DFT results

Q: What does r2SCAN+SOC give for K5Pb3As3 (Pnma, #62)?
A: The Eg (r2SCAN+SOC) is 0.89 eV.